ReI3 in P21/m
functional: r²SCAN+rVV10
minimum Re–Re interatomic distance: 2.43 angstrom
nearest-neighbour bond length d(Re–I): 2.59 angstrom

O9 Rb1 S2 V1 in P212121
functional: r2SCAN
nearest-neighbour bond length d(S–O): 1.43 angstrom
nearest-neighbour bond length d(V–O): 1.55 angstrom
nearest-neighbour bond length d(Rb–O): 2.77 angstrom

Al1 I1 Ni1 O6 in P42nm
functional: r2SCAN
nearest-neighbour bond length d(I–O): 1.88 angstrom
nearest-neighbour bond length d(Al–O): 1.89 angstrom
nearest-neighbour bond length d(Ni–O): 2.01 angstrom

Ca5AuPb4 in P4/mmm
functional: r2SCAN
nearest-neighbour bond length d(Ca–Au): 3.13 angstrom
nearest-neighbour bond length d(Ca–Pb): 3.38 angstrom

Ba3LaLuS6 in R-3c
functional: r²SCAN+rVV10
nearest-neighbour bond length d(Lu–S): 2.66 angstrom
nearest-neighbour bond length d(La–S): 2.89 angstrom
nearest-neighbour bond length d(Ba–S): 3.17 angstrom

Ce2Ru2In3 in Pnma
functional: r2SCAN
nearest-neighbour bond length d(Ce–Ru): 2.25 angstrom
nearest-neighbour bond length d(Ru–In): 2.79 angstrom
nearest-neighbour bond length d(Ce–In): 3.19 angstrom

Ni4 Ru1 Ti5 in P4/mmm
functional: r2SCAN
nearest-neighbour bond length d(Ti–Ni): 2.57 angstrom
nearest-neighbour bond length d(Ti–Ru): 2.63 angstrom

Br12 Ge5 Sr1 in C2/m
functional: r²SCAN+rVV10
nearest-neighbour bond length d(Ge–Br): 2.81 angstrom
nearest-neighbour bond length d(Sr–Br): 3.01 angstrom

Ag2 Au1 Mg2 in C2/m
functional: r2SCAN
nearest-neighbour bond length d(Mg–Au): 2.79 angstrom
minimum Ag–Ag interatomic distance: 2.84 angstrom

Cu2 F8 Pb1 Tl1 in I-4
functional: r2SCAN
nearest-neighbour bond length d(Cu–F): 1.94 angstrom
nearest-neighbour bond length d(Tl–F): 2.29 angstrom
nearest-neighbour bond length d(Pb–F): 2.47 angstrom

C12H11CuIN3S2 in P-1
functional: r²SCAN+rVV10
nearest-neighbour bond length d(C–H): 1.08 angstrom
nearest-neighbour bond length d(C–N): 1.16 angstrom
minimum C–C interatomic distance: 1.38 angstrom
nearest-neighbour bond length d(C–S): 1.77 angstrom
nearest-neighbour bond length d(Cu–N): 2.01 angstrom
nearest-neighbour bond length d(Cu–I): 2.62 angstrom

Ga1 Sc5 Sn3 in P63/mcm
functional: r2SCAN
nearest-neighbour bond length d(Sc–Ga): 2.73 angstrom
nearest-neighbour bond length d(Sc–Sn): 2.96 angstrom
minimum Sc–Sc interatomic distance: 3.05 angstrom

NiSiSe3 in C2/m
functional: r²SCAN+rVV10
nearest-neighbour bond length d(Si–Se): 2.28 angstrom
nearest-neighbour bond length d(Ni–Se): 2.32 angstrom

Au1 Ir4 Y5 in P4/mmm
functional: r2SCAN
nearest-neighbour bond length d(Y–Ir): 2.94 angstrom
nearest-neighbour bond length d(Y–Au): 3.11 angstrom

H6 Ir1 Nd1 in R-3m
functional: r2SCAN
nearest-neighbour bond length d(Ir–H): 1.65 angstrom
nearest-neighbour bond length d(Nd–H): 2.53 angstrom

SrYbCd2Bi4 in I4mm
functional: r²SCAN+rVV10
nearest-neighbour bond length d(Cd–Bi): 3.04 angstrom
minimum Bi–Bi interatomic distance: 3.24 angstrom
nearest-neighbour bond length d(Yb–Bi): 3.34 angstrom
nearest-neighbour bond length d(Sr–Bi): 3.44 angstrom

Co2 Cu1 O4 in Cm
functional: r²SCAN+U
nearest-neighbour bond length d(Co–O): 1.90 angstrom
nearest-neighbour bond length d(Cu–O): 1.90 angstrom

La2Co5B4 in C2/m
functional: r2SCAN
minimum B–B interatomic distance: 1.71 angstrom
nearest-neighbour bond length d(Co–B): 2.02 angstrom
nearest-neighbour bond length d(La–B): 2.86 angstrom

Ce1 Cu2 Lu1 O2 S2 in P4mm
functional: r2SCAN
nearest-neighbour bond length d(Lu–O): 2.19 angstrom
nearest-neighbour bond length d(Ce–O): 2.33 angstrom
nearest-neighbour bond length d(Cu–S): 2.37 angstrom

Ge1 In1 La1 Mg2 in I4mm
functional: r2SCAN
nearest-neighbour bond length d(In–Ge): 2.67 angstrom
nearest-neighbour bond length d(Mg–Ge): 2.77 angstrom
nearest-neighbour bond length d(La–Ge): 3.40 angstrom

In1 Mg3 in R-3m
functional: r2SCAN
nearest-neighbour bond length d(Mg–In): 3.13 angstrom
minimum Mg–Mg interatomic distance: 3.14 angstrom

Ti1 W1 in Fd-3m
functional: r2SCAN
minimum Ti–Ti interatomic distance: 2.76 angstrom
minimum W–W interatomic distance: 2.76 angstrom

Hf3FeRh2GaAl2 in Imm2
functional: r2SCAN
nearest-neighbour bond length d(Fe–Al): 2.45 angstrom
nearest-neighbour bond length d(Fe–Ga): 2.45 angstrom
nearest-neighbour bond length d(Rh–Al): 2.62 angstrom
nearest-neighbour bond length d(Hf–Rh): 2.75 angstrom

Cs1 F2 Pu1 S1 in Cmcm
functional: r2SCAN
nearest-neighbour bond length d(Pu–F): 2.21 angstrom
nearest-neighbour bond length d(Pu–S): 2.86 angstrom
nearest-neighbour bond length d(Cs–F): 2.96 angstrom

C19H14O2S3 in P-1
functional: r²SCAN+rVV10
nearest-neighbour bond length d(C–H): 1.08 angstrom
nearest-neighbour bond length d(C–O): 1.22 angstrom
minimum C–C interatomic distance: 1.38 angstrom
nearest-neighbour bond length d(C–S): 1.71 angstrom

BaTl3 in Cmcm
functional: r2SCAN
minimum Tl–Tl interatomic distance: 3.24 angstrom
nearest-neighbour bond length d(Ba–Tl): 3.58 angstrom

La1 Rh1 Zn11 in C2/m
functional: r2SCAN
nearest-neighbour bond length d(Rh–Zn): 2.53 angstrom
minimum Zn–Zn interatomic distance: 2.53 angstrom
nearest-neighbour bond length d(La–Zn): 3.20 angstrom

B2 Co3 Hf1 in P6/mmm
functional: r2SCAN
nearest-neighbour bond length d(Co–B): 2.05 angstrom
nearest-neighbour bond length d(Hf–B): 2.77 angstrom

Ca2 S5 Zn1 Zr1 in Cmc21
functional: r2SCAN
nearest-neighbour bond length d(Zn–S): 2.25 angstrom
nearest-neighbour bond length d(Zr–S): 2.50 angstrom
nearest-neighbour bond length d(Ca–S): 2.82 angstrom

Cu2 Ir1 S4 in Imma
functional: r2SCAN
nearest-neighbour bond length d(Cu–S): 2.27 angstrom
nearest-neighbour bond length d(Ir–S): 2.35 angstrom

Ge3Te2Se in C2/m
functional: r²SCAN+rVV10
nearest-neighbour bond length d(Ge–Se): 2.83 angstrom
nearest-neighbour bond length d(Ge–Te): 2.90 angstrom

As2 Cs3 Cu1 Na2 in P63/mmc
functional: r²SCAN+rVV10
nearest-neighbour bond length d(Cu–As): 2.31 angstrom
nearest-neighbour bond length d(Cs–Cu): 3.21 angstrom
nearest-neighbour bond length d(Na–As): 3.23 angstrom
nearest-neighbour bond length d(Cs–As): 3.65 angstrom